Simulation summary

compound & symmetry & system & functional & remark & substitution energy E_sub [eV] \\
\hline
ordered Hf0.75Zr0.25O2 & P-42m, #111 & In at the Zr position (InZr), 1 of 4 replaced & PBEsol & - & 7.93 \\
MgMnTi2O6 & R3, #146 & Sc at the Ti position (ScTi) (site 2 of 2), 1 of 8 replaced & PBE & - & -0.18 \\
LiPdGa2 & Fm-3m & Au substituting for Pd, 1 in 8 & PBE & doubtful: it includes the strain energy of another functional's geometry & 0.72 \\
LiBeIrCu & F-43m, #216 & Ag at the Cu position (AgCu), 1 of 8 replaced & PET-OMAD-S (machine-learned potential) & - & 0.38 \\
CdSiN2 & R3m & Ag substituting for Cd, 1 in 7 & PW91 & doubtful: it includes the strain energy of another functional's geometry & 1.20 \\
Li4SrSe2Br2 & P4/mmm, #123 & Cl at the Se position (ClSe), 1 of 8 replaced & PBEsol & - & 0.40 \\
molybdenum mononitride & P6_3/mmc, #194 & Sb at the Mo position (SbMo) (site 2 of 2), 1 of 16 replaced & LDA & - & 4.70 \\
ScSbSe2Te & R3m & I substituting for Se (6-fold site), 1 in 14 & LDA & doubtful: it includes the strain energy of another functional's geometry & 0.58 \\
SnGe3 & P3m1 & P substituting for Ge (next to 1 Ge and 3 Sn), 1 in 27 & PBE+D3(BJ) & - & 0.10 \\
manganese antimonide & P6_3/mmc, #194 & Ni at the Mn position (NiMn), 1 of 16 replaced & PBE & doubtful: it includes the strain energy of another functional's geometry & -0.18 \\
ordered ZrS1.5Se0.5 & P3m1, #156 & Cl at the S position (ClS) (site 1 of 3), 1 of 12 replaced & PBE+D3(BJ) & - & -0.26 \\
Ag5O6I & R-3c, #167 & Cu at the Ag position (CuAg) (9-fold site), 1 of 10 replaced & MACE-MPA-0 (machine-learned potential) & - & 0.04 \\
PtCuAl4 & P4/mmm, #123 & Ag at the Cu position (AgCu), 1 of 4 replaced & PBEsol & - & 0.38 \\
PbSnSeTe & R3m, #160 & Bi at the Sn position (BiSn), 1 of 7 replaced & PET-OMAD-S (machine-learned potential) & - & 0.37 \\
rock-salt TiN & Fm-3m & S substituting for N, 1 in 16 & MACE-MPA-0 (machine-learned potential) & - & 2.37 \\
SiGe & Imm2 & P substituting for Ge (next to 3 Ge and 1 Si), under -1% of biaxial strain in the (001) plane ({10-10} on the underlying hexagonal axes), 1 in 16 & PBE & - & 0.14 \\
YSc2N3 & C2/m, #12 & O at the N position (ON) (site 2 of 2), 1 of 15 replaced & PBEsol & doubtful & -3.35 \\
Si3CGe2 & I-4m2 & B substituting for C, 1 in 5 & PBEsol & - & -0.96 \\
ordered In1.5Ga0.5O3 & R3, #146 & Cd at the Ga position (CdGa), 1 of 4 replaced & revTPSS & doubtful: it includes the strain energy of another functional's geometry & 3.93 \\
ordered Zr0.5Ti0.5N & R-3m, #166 & Sn at the Ti position (SnTi), 1 of 7 replaced & PBE & - & 6.11 \\
ordered Ge0.5Si0.5C & P-4m2, #115 & In at the Ge position (InGe), 1 of 8 replaced & PBEsol & doubtful: it includes the strain energy of another functional's geometry & 2.77 \\
W2MoN3 & P3m1 & In substituting for Mo (site 2 of 2), 1 in 8 & PBE & - & 2.51 \\
Zn3SSeTe & P3m1, #156 & Bi at the S position (BiS) (site 2 of 2), 1 of 6 replaced & PBEsol & - & 2.92 \\
C15 ZrV2 & Fd-3m & Mn substituting for V, 1 in 16 & PBEsol & - & -0.99 \\
AlB2P3 & Cmc2_1, #36 & Hg at the Al position (HgAl), 1 of 12 replaced & PBE & - & 2.47 \\
NbSi4C5 & Cm, #8 & P at the C position (PC) (next to 4 Si), 1 of 25 replaced & r²SCAN & doubtful: it includes the strain energy of another functional's geometry & 1.11 \\
bcc iron & Im-3m, #229 & Mn substitutional (MnFe), 1 of 32 replaced & PBE & - & 0.20 \\
NbWMo2S8 & Pmm2, #25 & Sb at the Mo position (SbMo) (site 1 of 2), 1 of 4 replaced & MACE-MPA-0 (machine-learned potential) & doubtful: it includes the strain energy of another functional's geometry & 4.34 \\
monoclinic zirconia & - & Si at the Zr position (SiZr), 1 of 8 replaced & SCAN & doubtful: it includes the strain energy of another functional's geometry & 4.35 \\
CdSnS3 & R-3 & Tl substituting for Cd, 1 in 6 & PBE & - & 1.09 \\
TaMoS4 & P-6m2, #187 & I at the S position (IS) (next to 3 Ta), 1 of 16 replaced & LDA & doubtful: it includes the strain energy of another functional's geometry & 0.44 \\
WMoSTe3 & P3m1 & Cl substituting for S, 1 in 4 & rev-vdW-DF2 & - & 1.21 \\